PBEsol on HSE06 geometries predicts that Zn on La's site in hexagonal La2O3 (P-3m1) (charge -2, spin 1/2, about Cs symmetry, nucleus: La with 7 O at 2.39 to 2.73 Å, 5.54 Å from the atom with the most spin) (remark: this charge is never the stable one; the isotropic part lacks core polarization) has an isotropic part of the ¹³⁹La hyperfine tensor of 34.5 MHz and a lanthanum-139 axial hyperfine parameter b (with A∥ = a + 2b) of 1.00 MHz.
r2SCAN on HSE06 geometries gives a pair made of an O interstitial and a La-for-Al substitution ($\mathrm{O_{i}}$–$\mathrm{La_{Al}}$) in sapphire (alumina) (charge +1, spin 1/2, about C1 symmetry, nucleus: La with 11 O at 2.12 to 3.04 Å, part of the defect, 2.56 Å from the atom with the most spin) (remark: the isotropic part lacks core polarization) an isotropic part of the ¹³⁹La hyperfine tensor of -19.9 MHz and a lanthanum-139 axial hyperfine parameter b (with A∥ = a + 2b) of -1.66 MHz.